Relaxed structures from a DFT study of these cases:
- C on O's site with added H near the interface of amorphous Al2O3 on amorphous InGaZnO4
- C on O's site near the interface of amorphous Al2O3 on amorphous InGaZnO4

They can include metastable forms and reference structures, such as a clean host or a free molecule. Learned potentials proposed many of the starting structures, and made any amorphous part.

A periodic cell (Al52CGa20HIn20O157Zn20, charge +5), relaxed in HSE06:
271
Lattice="11 0 0 0 11 0 0 0 25.6374" pbc="T T T"
Ga 5.099 4.727 0.071
O 7.722 9.227 0.346
O 0.353 9.969 0.252
Ga 8.411 4.019 0.351
In 2.352 3.804 0.46
Zn 3.662 0.412 0.699
O 5.719 2.961 0.856
In 10.956 6.144 0.981
In 9.616 8.977 1.032
Zn 7.357 0.024 1.055
In 3.273 7.398 1.098
O 1.263 7.778 1.061
O 3.842 5.419 1.213
O 9.002 5.536 1.194
O 3.085 2.144 1.578
O 8.975 2.803 1.569
Zn 10.879 2.938 1.618
O 0.404 1.047 1.701
O 3.419 9.514 1.673
H 6.616 7.548 1.82
Zn 1.545 9.781 1.815
O 5.588 0.259 1.991
O 0.898 4.512 2.141
Ga 5.762 2.039 2.417
C 5.987 6.964 2.508
O 8.872 10.561 2.453
O 9.881 7.569 2.596
O 4.856 7.426 2.818
O 6.437 5.882 2.948
Ga 10.452 0.329 3.079
Zn 8.725 6.009 3.143
Ga 2.922 2.031 3.385
In 4.523 9.988 3.411
Zn 8.752 2.899 3.505
O 0.55 9.798 3.493
O 7.151 1.871 3.618
O 1.516 6.793 3.592
O 4.688 2.699 3.785
Ga 1.485 4.896 3.883
Ga 0.122 7.966 3.904
O 3.05 0.333 4.018
Zn 5.173 4.72 4.112
O 6.341 9.499 4.224
O 1.692 2.989 4.285
O 9.292 4.541 4.287
In 7.805 0.018 4.422
O 9.994 1.499 4.392
O 3.352 5.1 4.526
Zn 3.253 7.001 4.505
O 3.379 8.811 4.987
Zn 1.864 10.125 4.987
O 8.073 6.94 5.173
Ga 5.713 2.335 5.465
O 6.356 4.085 5.471
Zn 0.072 2.87 5.553
In 6.409 8.022 5.592
O 0.911 4.872 5.732
O 10.954 8.012 5.688
O 9.071 10.136 5.808
O 6.684 0.892 5.995
In 8.349 4.971 6.053
O 4.945 6.775 6.245
In 2.776 3.887 6.274
O 4.133 2.215 6.486
Zn 0.456 6.418 6.741
In 9.112 8.221 6.733
O 1.09 10.645 6.701
In 10.021 0.501 7.072
Zn 2.761 0.872 7.109
O 1.428 2.475 7.103
O 9.692 2.607 7.052
In 3.783 8.268 7.109
O 4.228 10.319 7.342
O 9.598 6.209 7.419
O 7.018 8.718 7.53
Zn 5.617 5.331 7.566
O 1.848 7.606 7.643
In 6.433 10.862 7.765
O 3.948 4.402 7.899
O 7.431 4.516 7.851
Ga 0.954 9.233 7.901
O 8.407 0.389 8.433
O 10.228 8.927 8.456
O 6.035 1.903 8.64
In 8.039 2.597 8.555
Ga 4.368 2.701 8.561
In 0.25 3.069 8.76
O 3.331 1.13 9.085
Zn 8.64 5.539 9.068
O 10.926 0.972 9.161
O 4.217 8.326 9.164
Ga 3.93 10.219 9.266
O 5.837 6.109 9.375
O 1.998 9.728 9.371
O 9.481 3.827 9.631
Zn 2.225 7.629 9.737
In 6.301 8.141 9.693
O 5.78 10.363 9.788
Zn 1.601 0.526 10.019
O 1.648 3.878 10.006
O 8.279 7.15 10.145
Ga 9.977 7.956 10.085
In 9.369 0.251 10.424
O 4.466 3.426 10.373
O 0.438 6.925 10.368
Ga 4.667 5.28 10.511
Zn 6.05 1.331 10.598
O 7.939 1.783 10.624
O 3.156 6.393 10.856
Ga 2.823 2.995 11.207
O 9.706 9.385 11.227
O 2.099 1.374 11.626
In 1.169 5.319 11.609
In 9.133 3.058 11.732
O 3.354 9.375 11.875
Zn 7.451 6.385 12.027
O 5.852 8.472 12.001
O 5.372 5.933 12.138
Ga 4.178 7.522 12.059
O 10.102 1.022 12.286
O 5.191 1.213 12.278
O 10.966 3.641 12.282
O 8.061 4.654 12.431
Zn 4.935 10.335 12.497
O 2.777 4.184 12.568
Ga 0.841 1.212 12.943
Ga 9.752 8.965 13.032
O 8.236 7.83 13.218
Ga 2.221 9.145 13.348
O 0.483 8.299 13.351
Zn 4.274 4.838 13.514
O 0.501 5.618 13.583
O 3.159 7.39 13.551
Ga 5.927 2.002 13.735
O 7.801 2.194 13.727
Ga 6.621 8.468 13.827
O 1.414 10.751 13.918
O 5.834 3.801 14.025
Al -0.001 3.998 14.074
Al 7.668 4.101 14.066
O 6.18 10.216 14.133
O 0.592 2.298 14.375
O 9.47 10.082 14.461
Al 0.575 6.996 14.571
In 9.308 1.194 14.82
O 9.348 3.853 14.828
O 7.342 5.611 15.041
O 2.963 9.241 15.172
O 5.638 7.627 15.258
O 5.294 1.477 15.446
O 4.01 5.695 15.38
O 10.09 7.305 15.445
Al 3.495 7.506 15.36
O 1.835 6.767 15.738
Al 1.768 10.425 15.694
Al 6.16 10.96 15.739
O 2.966 3.385 15.864
O 0.594 4.252 15.922
Al 5.712 5.722 15.854
Al 9.701 9.028 15.873
Al 8.577 6.538 15.956
Al 1.288 2.503 16.094
Al 2.312 5.047 16.109
O 7.839 0.349 16.204
O 2.13 0.982 16.339
O 8.096 8.299 16.279
O 0.269 9.65 16.447
Al 4.502 2.763 16.467
O 10.433 1.953 16.587
Al 9.772 3.698 16.65
O 5.648 4.119 16.821
O 5.448 9.776 16.833
Al 6.438 8.238 16.917
O 8.895 5.253 17.132
O 8.05 2.921 17.199
O 3.78 7.668 17.291
O 6.569 6.409 17.379
Al 7.243 4.433 17.563
Al 7.944 1.259 17.711
Al 4.029 9.325 17.773
O 2.531 10.131 17.763
O 2.232 5.269 17.885
O 4.183 1.913 18.028
O 1.466 2.608 18.062
Al 2.482 1.048 18.166
Al 0.774 9.507 18.17
Al 2.577 6.906 18.38
O 6.512 0.645 18.541
O 10.345 3.719 18.48
Al 10.811 1.893 18.624
O 6.725 8.518 18.684
O 0.636 0.187 18.811
O 9.248 1.01 18.831
O 1.158 7.868 18.754
Al 1.149 4.265 18.889
O 10.109 9.106 18.912
Al 7.184 6.813 19.111
O 7.412 4.761 19.303
O 8.918 6.76 19.319
Al 5.309 1.678 19.365
Al 9.367 4.996 19.38
O 4.479 9.397 19.544
Al 6.334 10.035 19.643
O 0.171 5.698 19.737
Al 10.513 7.487 19.68
Al 9.535 10.531 19.736
O 3.495 6.758 19.89
O 2.821 0.862 19.994
O 0.417 2.021 20.39
O 2.167 4.099 20.385
O 6.011 6.46 20.401
O 7.946 10.345 20.394
O 6.004 2.88 20.524
Al 1.105 0.291 20.59
Al 4.847 7.803 20.646
O 5.378 0.48 20.703
Al 6.188 4.703 20.797
Al 3.698 10.549 20.8
O 2.078 9.624 20.879
Al 2.975 5.528 21.049
O 9.534 4.484 21.051
O 10.471 10.543 21.203
O 6.125 8.923 21.306
Al 1.507 2.825 21.485
O 10.318 7.36 21.58
Al 10.988 5.55 21.653
O 4.451 4.778 21.768
Al 6.545 1.678 21.855
O 1.682 6.418 21.921
Al 7.534 9.727 21.931
Al 1.946 8.218 21.954
O 3.785 7.915 22.158
O 7.156 4.807 22.345
O 1.232 0.707 22.413
O 8.231 2.222 22.377
O 2.965 2.425 22.52
O 0.642 3.911 22.542
Al 8.761 4.003 22.496
O 3.834 10.705 22.637
O 6.806 0.096 22.829
Al 10.959 10.541 22.856
Al 4.247 3.491 22.95
O 8.623 9.09 23.146
O 5.686 2.499 23.237
Al 2.69 0.862 23.321
O 9.964 5.511 23.303
Al 9.573 7.309 23.28
O 0.927 9.055 23.261
Al 5.297 10.558 23.564
Al 6.757 5.72 23.767
Al 4.335 7.732 23.797
Al 8.8 1.637 23.968
O 7.874 6.985 24.01
O 5.67 8.916 24.116
O 10.197 0.555 24.163
Al 0.043 4.14 24.157
O 9.277 3.398 24.313
O 5.171 6.27 24.308
Al 7.409 8.608 24.41
O 3.915 3.772 24.657
O 2.909 8.043 24.771
O 4.965 0.587 24.927
O 10.371 7.702 24.941
O 2.2 0.552 24.959
Al 5.948 2.033 24.957
Al 1.056 8.478 24.953
O 6.884 4.596 25.124
O 1.056 5.207 25.146
O 7.579 1.378 25.209
O 0.59 2.704 25.314
Al 0.53 0.847 25.499

A periodic cell (Al52CGa20HIn20O157Zn20, charge +5), relaxed in HSE06:
271
Lattice="11 0 0 0 11 0 0 0 25.6374" pbc="T T T"
Ga 9.36 3.033 0.1
Al 0.622 0.759 0.179
O 0.301 10.002 0.235
In 1.994 3.557 0.331
O 7.433 9.016 0.338
Zn 6.415 10.509 0.738
Zn 3.729 0.609 0.805
O 8.97 4.79 0.767
O 1.259 7.717 1.013
In 3.301 7.691 0.981
Ga 7.103 4.723 1.088
In 10.816 6.026 1.063
O 5.876 6.304 1.093
In 9.347 8.976 1.144
O 6.224 2.979 1.169
O 3.129 2.326 1.614
O 3.393 9.706 1.717
O 9.458 2.382 1.895
C 5.014 6.725 1.889
Zn 1.486 9.77 1.882
O 0.73 0.797 2.005
O 1.008 4.553 2.086
O 5.457 0.253 2.196
Zn 0.205 2.754 2.508
Ga 5.994 1.954 2.607
O 9.826 7.239 2.596
O 8.978 10.346 2.632
O 7.193 4.777 2.971
O 5.055 6.641 3.146
Ga 10.485 0.187 3.272
Ga 2.996 2.046 3.444
Zn 8.536 3.187 3.373
Zn 8.605 6.002 3.614
O 1.651 6.758 3.603
O 0.551 9.577 3.562
In 4.411 10.018 3.616
O 7.351 1.751 3.783
O 4.775 2.573 3.869
Ga 1.649 4.903 3.87
Ga 0.145 7.771 3.886
O 1.514 2.956 4.035
Zn 5.484 4.647 4.079
O 6.271 9.271 4.105
O 2.976 0.384 4.193
In 7.711 10.802 4.391
O 9.567 4.376 4.508
O 3.488 4.886 4.502
Zn 3.434 6.868 4.518
O 10.284 1.224 4.742
O 3.338 8.744 4.994
Zn 1.79 10.034 5.04
O 7.993 6.712 5.35
Zn 0.027 3.017 5.538
Ga 5.651 2.242 5.597
O 10.813 7.822 5.639
In 6.359 7.891 5.572
O 6.359 3.962 5.693
O 1.08 4.909 5.731
O 8.926 9.984 5.829
O 6.38 0.602 5.872
O 4.833 6.719 6.242
In 8.494 4.684 6.264
In 2.839 3.952 6.386
O 4.064 2.21 6.576
O 1.027 10.595 6.727
In 9.987 0.549 6.817
Zn 0.469 6.382 6.787
In 9.069 8.105 6.798
O 9.604 2.746 7.049
Zn 2.685 0.854 7.124
O 1.395 2.521 7.06
In 3.727 8.242 7.141
O 4.117 10.281 7.381
Zn 5.664 5.247 7.53
O 9.649 6.106 7.524
O 6.952 8.624 7.521
O 1.779 7.637 7.676
In 6.42 10.781 7.745
O 3.981 4.395 8.018
O 7.433 4.472 8.024
Ga 0.882 9.266 8
O 8.424 0.404 8.289
O 10.161 8.871 8.503
O 6.025 1.835 8.598
In 8.034 2.549 8.624
Ga 4.365 2.65 8.613
In 0.248 3.058 8.757
O 10.944 0.962 9.065
O 3.308 1.106 9.113
Zn 8.672 5.48 9.187
O 4.167 8.305 9.199
O 5.809 6.127 9.309
Ga 3.877 10.187 9.315
O 1.929 9.724 9.455
O 9.508 3.759 9.713
In 6.282 8.114 9.678
Zn 2.186 7.602 9.752
O 5.78 10.313 9.752
Zn 1.572 0.56 10.041
O 1.64 3.888 10.014
Ga 9.95 7.917 10.139
O 8.257 7.112 10.191
In 9.403 0.196 10.286
O 4.489 3.413 10.406
Ga 4.657 5.279 10.435
O 0.417 6.9 10.413
Zn 6.061 1.224 10.562
O 7.935 1.688 10.608
O 3.151 6.369 10.845
Ga 2.837 3.031 11.216
O 9.665 9.379 11.224
O 2.117 1.421 11.624
In 1.141 5.299 11.634
In 9.134 2.967 11.762
O 3.388 9.413 11.791
Zn 7.475 6.379 12.035
Ga 4.202 7.528 11.998
O 5.87 8.484 12.001
O 10.138 1.001 12.11
O 5.395 5.938 12.072
O 5.217 1.209 12.247
O 10.986 3.586 12.342
O 8.137 4.654 12.434
Zn 4.942 10.341 12.516
O 2.761 4.204 12.599
Ga 0.793 1.312 12.876
Ga 9.742 9.037 13.041
O 8.271 7.845 13.237
Ga 2.22 9.182 13.244
O 0.471 8.354 13.344
Zn 4.32 4.856 13.451
O 3.166 7.444 13.475
O 0.382 5.664 13.572
Ga 5.992 2.021 13.663
O 7.874 2.205 13.707
Ga 6.657 8.504 13.805
O 1.43 10.814 13.777
O 5.881 3.817 13.974
Al 10.939 4.03 14.105
Al 7.691 4.146 14.065
O 6.235 10.258 14.107
O 0.408 2.241 14.411
O 9.439 10.131 14.489
Al 0.552 7.048 14.553
In 9.328 1.223 14.916
O 9.312 3.897 14.908
O 7.367 5.67 15.034
O 2.998 9.323 15.061
O 5.66 7.688 15.229
O 4.045 5.759 15.296
Al 3.527 7.587 15.275
O 5.327 1.528 15.363
O 10.128 7.362 15.53
Al 1.799 10.526 15.518
O 1.874 6.821 15.649
Al 6.182 0.02 15.699
O 2.975 3.431 15.735
Al 5.73 5.81 15.823
O 0.618 4.293 15.874
Al 9.727 9.096 15.929
Al 2.359 5.098 15.989
Al 8.586 6.595 15.978
Al 1.279 2.565 16.062
O 2.117 1.05 16.247
O 7.816 0.431 16.279
Al 4.526 2.833 16.347
O 8.104 8.353 16.286
O 0.335 9.794 16.312
O 10.418 2.009 16.66
Al 9.707 3.714 16.708
O 5.649 4.199 16.755
O 5.484 9.851 16.8
Al 6.442 8.307 16.906
O 8.888 5.303 17.188
O 3.845 7.765 17.207
O 8.008 2.972 17.297
O 6.575 6.474 17.373
Al 7.19 4.497 17.589
Al 4.078 9.416 17.749
O 2.609 10.247 17.698
Al 7.846 1.31 17.817
O 2.303 5.327 17.761
O 4.179 1.977 17.857
O 1.485 2.684 18.001
Al 0.864 9.685 18.013
Al 2.52 1.119 18.067
Al 2.623 6.973 18.232
O 10.334 3.745 18.503
O 1.217 7.995 18.452
Al 10.811 1.935 18.587
O 10.117 9.255 18.589
O 6.413 0.693 18.669
Al 1.19 4.347 18.75
O 6.698 8.593 18.688
O 0.774 0.327 18.771
O 9.233 1.016 18.859
Al 7.179 6.898 19.114
O 7.386 4.862 19.323
Al 9.382 5.128 19.293
O 8.939 6.907 19.265
Al 10.616 7.621 19.293
Al 4.964 1.645 19.408
O 0.202 5.788 19.495
O 4.475 9.502 19.53
Al 6.32 10.093 19.693
Al 9.464 10.476 19.676
O 3.484 6.832 19.784
O 3.183 1.003 19.894
O 2.248 4.191 20.228
O 0.487 2.098 20.389
O 5.739 2.994 20.435
O 5.954 6.56 20.375
O 7.955 10.205 20.481
Al 1.042 0.383 20.596
Al 4.762 7.905 20.593
Al 6.088 4.8 20.746
O 2.037 9.866 20.848
O 5.45 0.516 20.861
Al 3.717 10.574 20.904
O 9.517 4.807 21.039
Al 2.994 5.613 20.969
O 10.952 7.81 21.002
O 10.464 10.588 21.079
Al 1.491 3.083 21.392
Al 0.064 5.95 21.413
O 5.985 9.003 21.363
Al 6.366 1.842 21.691
Al 1.587 8.296 21.7
O 4.411 4.881 21.827
O 1.793 6.489 21.87
O 3.603 8.274 21.967
Al 7.424 9.639 22.025
O 8.085 2.234 22.056
Al 8.655 3.921 22.237
O 0.678 4.268 22.315
O 7.085 4.805 22.272
O 1.129 0.701 22.471
O 2.79 2.595 22.577
Al 10.883 10.496 22.765
O 3.839 10.985 22.779
O 6.99 0.161 22.971
Al 4.162 3.571 22.973
O 10.287 6.254 23.073
O 5.524 2.421 23.223
O 8.159 8.652 23.238
Al 2.539 1.011 23.346
O 0.723 9.001 23.256
Al 8.437 1.191 23.484
Al 4.183 8.166 23.587
Al 10.901 4.74 23.746
Al 5.345 10.995 23.678
O 9.44 3.768 23.835
Al 6.605 5.616 23.756
Al 9.244 7.361 23.822
O 9.782 0.222 23.862
O 5.463 6.959 23.86
O 5.41 9.335 24.274
O 7.815 6.622 24.537
Al 6.811 8.16 24.5
O 3.697 3.999 24.688
O 2.802 8.194 24.682
O 6.337 4.362 24.924
O 7.927 1.959 24.984
Al 6.23 2.534 25.038
Al 0.942 8.5 24.966
O 2.266 0.845 25.07
H 4.453 4.405 25.143
O 0.865 5.101 25.134
O 5.386 0.859 25.235
O 10.188 7.753 25.274
O 0.185 2.433 25.5

A periodic cell (Al52CGa20HIn20O157Zn20, charge +4, net moment 1 μB), relaxed in HSE06:
271
Lattice="11 0 0 0 11 0 0 0 25.6374" pbc="T T T"
O 7.66 9.39 0.296
O 0.339 9.972 0.326
In 2.351 3.76 0.426
Ga 8.356 4.008 0.378
Zn 6.902 0.119 0.618
Ga 5.183 4.668 0.565
Zn 3.674 0.4 0.728
In 3.427 7.39 0.902
O 1.37 7.73 1.041
O 5.808 2.966 1.086
O 3.583 5.325 1.146
In 10.982 6.158 1.082
In 9.506 9.099 1.146
O 8.978 5.516 1.231
O 3.082 2.131 1.583
O 8.973 2.781 1.559
Zn 10.868 2.937 1.647
O 0.4 1.073 1.731
H 6.287 7.588 1.695
O 3.487 9.471 1.681
Zn 1.59 9.598 1.853
O 5.548 0.231 2.046
O 0.864 4.492 2.174
O 5.921 5.649 2.286
C 5.611 6.949 2.274
Ga 5.801 1.955 2.558
O 9.919 7.58 2.585
O 8.953 10.501 2.64
Ga 10.525 0.311 3.134
Zn 8.745 6.033 3.154
Ga 2.924 2.002 3.393
O 5.091 7.456 3.373
Zn 8.794 2.886 3.489
O 0.616 9.769 3.528
In 4.529 9.923 3.462
O 1.444 6.758 3.656
O 7.17 1.905 3.751
O 4.673 2.661 3.844
Zn 5.131 4.712 3.948
Ga 1.461 4.863 3.916
O 3.058 0.307 4.025
Ga 0.098 7.973 3.955
O 1.702 2.958 4.307
O 9.324 4.528 4.276
O 10.031 1.509 4.414
Zn 3.238 6.991 4.44
In 7.885 0.071 4.505
O 3.329 5.079 4.523
O 6.28 9.732 4.502
O 8.042 6.886 4.964
O 3.333 8.784 5.036
Zn 1.883 10.133 5.025
O 6.315 4.19 5.375
In 6.353 7.922 5.381
Ga 5.787 2.395 5.495
Zn 0.103 2.817 5.59
O 10.895 8.002 5.734
O 0.905 4.822 5.783
O 9.119 10.143 5.873
In 8.299 4.976 5.985
O 6.892 1.092 6.158
In 2.813 3.874 6.279
O 4.961 6.753 6.289
O 4.205 2.213 6.526
Zn 0.411 6.39 6.726
O 1.115 10.624 6.742
In 9.046 8.235 6.757
Zn 2.811 0.856 7.127
O 1.49 2.442 7.134
O 9.759 2.545 7.117
In 3.803 8.247 7.097
In 10.064 0.448 7.173
O 4.263 10.307 7.348
O 9.505 6.217 7.366
Zn 5.617 5.321 7.534
O 7.004 8.66 7.455
O 1.854 7.555 7.638
In 6.454 10.823 7.728
O 7.417 4.439 7.784
O 3.96 4.389 7.93
Ga 0.967 9.175 7.892
O 8.422 0.318 8.502
In 8.044 2.538 8.523
O 10.241 8.899 8.465
Ga 4.397 2.678 8.57
O 6.047 1.866 8.701
In 0.261 3.05 8.765
Zn 8.579 5.509 9.024
O 3.365 1.094 9.11
O 10.943 0.959 9.229
O 4.241 8.29 9.154
Ga 3.962 10.184 9.27
O 5.9 6.067 9.362
O 2.021 9.685 9.363
O 9.463 3.827 9.613
In 6.336 8.117 9.616
Zn 2.241 7.586 9.708
O 5.822 10.309 9.772
Zn 1.639 0.48 10.02
O 1.642 3.887 10.01
O 8.293 7.135 10.126
Ga 9.99 7.941 10.089
O 4.468 3.417 10.383
O 0.451 6.912 10.378
In 9.375 0.238 10.481
Ga 4.689 5.266 10.478
Zn 6.077 1.289 10.605
O 7.961 1.777 10.645
O 3.182 6.376 10.84
Ga 2.822 3.001 11.198
O 9.737 9.363 11.248
O 2.101 1.38 11.612
In 1.176 5.319 11.618
In 9.139 3.089 11.703
O 3.388 9.366 11.852
Zn 7.453 6.389 12.001
Ga 4.213 7.511 12.032
O 5.885 8.451 12.012
O 5.391 5.915 12.112
O 5.214 1.194 12.282
O 10.97 3.638 12.283
O 10.095 1.014 12.361
O 8.081 4.669 12.442
Zn 4.971 10.313 12.497
O 2.774 4.179 12.574
Ga 0.861 1.22 12.936
Ga 9.776 8.936 13.049
O 8.267 7.8 13.224
Ga 2.251 9.125 13.322
O 0.51 8.288 13.373
Zn 4.292 4.835 13.487
O 3.192 7.377 13.525
O 0.5 5.621 13.592
Ga 5.941 2.009 13.729
O 7.809 2.203 13.731
Ga 6.654 8.456 13.821
O 1.464 10.751 13.875
O 5.851 3.809 14.026
Al 0.016 3.994 14.078
Al 7.694 4.098 14.069
O 6.22 10.206 14.125
O 0.636 2.306 14.367
O 9.474 10.056 14.467
Al 0.591 6.99 14.596
In 9.33 1.173 14.775
O 9.37 3.847 14.837
O 7.383 5.592 15.067
O 3.007 9.237 15.139
O 5.667 7.612 15.242
Al 3.539 7.502 15.334
O 5.316 1.471 15.438
O 4.042 5.686 15.356
O 10.122 7.302 15.498
Al 1.823 10.443 15.639
O 1.88 6.758 15.729
Al 6.19 10.957 15.725
O 2.997 3.374 15.835
Al 5.739 5.707 15.842
O 0.622 4.249 15.918
Al 9.729 9.036 15.902
Al 8.594 6.54 15.995
Al 1.316 2.5 16.084
Al 2.351 5.031 16.081
O 7.863 0.355 16.192
O 2.169 0.988 16.317
O 8.113 8.303 16.284
O 0.325 9.686 16.375
Al 4.522 2.752 16.461
O 10.448 1.935 16.565
Al 9.785 3.671 16.65
O 5.661 4.114 16.822
O 5.472 9.776 16.813
Al 6.448 8.231 16.908
O 8.058 2.921 17.212
O 8.937 5.248 17.174
O 3.843 7.663 17.265
O 6.609 6.402 17.363
Al 7.246 4.433 17.576
Al 7.959 1.25 17.706
O 2.584 10.15 17.731
Al 4.064 9.322 17.765
O 2.298 5.228 17.853
O 4.204 1.906 18.022
O 1.491 2.605 18.043
Al 0.835 9.56 18.089
Al 2.506 1.046 18.166
Al 2.618 6.878 18.315
O 6.533 0.628 18.544
O 10.354 3.682 18.466
Al 10.825 1.881 18.608
O 1.214 7.891 18.573
O 6.704 8.511 18.674
O 0.701 0.217 18.774
O 9.266 0.977 18.82
O 10.148 9.153 18.757
Al 1.177 4.253 18.858
Al 7.197 6.818 19.119
O 7.427 4.809 19.301
Al 9.402 5.05 19.28
O 8.95 6.829 19.294
Al 5.32 1.66 19.365
Al 10.616 7.516 19.46
O 4.459 9.398 19.54
O 0.208 5.704 19.58
Al 6.326 10.018 19.657
Al 9.53 10.485 19.712
O 3.467 6.714 19.855
O 2.858 0.864 20.009
O 0.414 2.022 20.371
O 2.128 4.091 20.407
O 5.983 6.466 20.379
O 7.963 10.246 20.397
O 6.042 2.892 20.475
Al 1.11 0.308 20.574
Al 4.789 7.796 20.627
O 5.419 0.466 20.707
Al 6.19 4.721 20.807
Al 3.67 10.512 20.84
O 2.01 9.665 20.895
O 9.524 4.651 20.985
Al 2.976 5.512 21.058
O 10.851 7.614 21.23
O 10.447 10.584 21.187
O 6.087 8.907 21.3
Al 1.411 2.865 21.521
Al 10.993 5.697 21.575
Al 6.596 1.691 21.808
O 4.457 4.759 21.774
Al 1.539 8.163 21.806
Al 7.507 9.654 21.94
O 1.717 6.299 22.017
O 3.683 7.992 22.041
O 8.251 2.339 22.339
O 1.203 0.761 22.411
O 7.136 4.895 22.388
O 0.427 3.895 22.531
Al 8.792 4.147 22.451
O 2.83 2.573 22.678
O 3.845 10.846 22.665
O 6.898 0.095 22.822
Al 10.929 10.603 22.848
Al 4.25 3.508 22.99
O 5.628 2.418 23.123
O 9.897 5.761 23.141
O 8.473 8.845 23.169
Al 2.637 0.928 23.341
O 0.75 9.069 23.299
Al 5.328 10.721 23.567
Al 9.355 7.296 23.713
Al 4.22 7.836 23.667
Al 8.781 1.752 23.939
Al 6.584 5.7 23.851
O 5.559 9.028 24.09
O 10.142 0.593 24.168
Al 0.053 4.06 24.198
O 5.04 6.388 24.243
O 9.278 3.547 24.299
O 7.715 6.906 24.41
Al 7.208 8.572 24.49
O 2.837 8.158 24.692
O 4.226 3.587 24.8
Al 5.825 2.358 24.946
O 2.209 0.54 24.979
O 5.119 0.663 25.043
Al 1.02 8.513 24.985
O 7.508 1.65 25.132
O 6.751 4.459 25.119
O 0.981 5.181 25.157
O 10.296 7.736 25.153
O 0.601 2.66 25.3
Al 0.528 0.808 25.553
